Computed values

[WC] monoclinic Zn7S2Se5 (space group Cm), neutral Se-site vacancy (site 5 of 5), 42-atom cell, from the pure elements (remark: doubtful: it includes the strain energy of another functional's geometry): formation energy = 3.41 eV
[r2SCAN+rVV10] TaMn2S6 (space group C2/m), neutral H interstitial, 27-atom cell: density of states within about 0.4 eV of the Fermi level = 0.351 states/eV per atom, spin polarisation near the Fermi level = -28.88 %, net spin moment of the cell = 14.53 μB, largest spin moment on one atom = 2.823 μB
[LDA] monoclinic SiGeS2 (space group C2) (remark: doubtful: it includes the strain energy of another functional's geometry): energy of mixing from SiS and GeS in the Imma structure = 12.04 meV/atom
[PBEsol] monoclinic calcium indium tin telluride CaIn2SnTe4 (space group P2/m), neutral interstitial Sn, 32-atom cell: density of states within about 0.4 eV of the Fermi level = 0.377 states/eV per atom
[MACE-MPA-0 (machine-learned potential)] orthorhombic nickel palladium germanide Ni2Pd4Ge3 (space group Amm2): bulk modulus = 142 GPa
[HSE06] anticotunnite dilithium sulfide(010), 7.5 Å film: electron affinity = 1.44 eV
[TPSS] NaCl-type radium oxide(110), 22.1 Å film: electron affinity = 1.10 eV
[PBEsol] tetragonal Mn-Fe-Co compound Mn2FeCo(100) (space group I-4m2), 6.9 Å film (remark: doubtful): net magnetic moment = 1.42 μB/atom
[r²SCAN] BaCaScTaO6 (space group F-43m): calculated band gap = 3.66 eV
[HSE06] orthorhombic La-Co-Ir compound LaCoIr (space group Imma): formation energy = -0.18 eV/atom
[vdW-DF3-opt2] monoclinic calcium zinc oxide Ca5ZnO6(010) (space group C2/m), 5.0 Å film (remark: doubtful: it includes the strain energy of another functional's geometry): surface energy = 1.75 J/m2
[HISS] β-zirconium monosilicide(100), 11.2 Å film: work function = 3.99 eV
[PBEsol] tetragonal Ca-Ag-Ga-Al compound Ca2Ag3Ga4Al (space group P-4m2), neutral antisite Al on the Ca sublattice, 30-atom cell, from the pure elements: formation energy = 2.47 eV
[HISS] tetragonal Mn-Pd-Ni-Ga compound MnPdNiGa(100) (space group I-4m2), 7.6 Å film: net magnetic moment = 1.28 μB/atom
[r2SCAN+rVV10] trigonal barium zirconium tantalum oxide Ba3Zr2TaO9 (space group P-3m1), O-site F (next to 2 Zr), 1 in 18: density of states within about 0.4 eV of the Fermi level = 0.220 states/eV per atom
[r²SCAN] 2H-tantalum(IV) selenide, Ta-site Te, 1 in 8 (remark: doubtful: the cells may differ in a second way, such as a distortion that only some of them made, so their differences needn't come from the stated change): density of states within about 0.4 eV of the Fermi level = 0.504 states/eV per atom
[r²SCAN] triclinic lead cadmium tin selenide PbCdSn2Se4 (space group P-1): lattice constant a = 4.246 Å, lattice constant b = 7.293 Å, lattice constant c = 7.408 Å
[HSE06] rhombohedral Cd2Zn2S3Se (space group R3m), Cd-site In (site 1 of 2), 1 in 8 (remark: doubtful: it includes the strain energy of another functional's geometry): substitution energy = 1.32 eV
[HSE06] orthorhombic Ga2Al3PAs4(010) (space group Imm2), 8.0 Å film: ionization energy = 5.73 eV
[PBEsol] monoclinic scandium indium telluride Sc3In2Te6 (space group C2/m), In-site Bi, 1 in 6: substitution energy = 0.52 eV
[PBEsol] half-Heusler MgCuSb(110), 10.9 Å film: work function = 4.10 eV
[HSE06] rhombohedral Ti-V-Cu compound Ti2V3Cu (space group R-3m): density of states within about 0.4 eV of the Fermi level = 0.811 states/eV per atom
[MACE-MPA-0 (machine-learned potential)] hexagonal YGaO3 (space group P6_3cm), Ga-site Nb, 1 in 6: substitution energy = -0.08 eV
[r2SCAN+rVV10] monoclinic TaSn3S6Se2 (space group Pm): refractive index at 589 nm = 2.702, extinction coefficient at 589 nm = 0.595, refractive index at 193 nm = 2.370, extinction coefficient at 193 nm = 2.230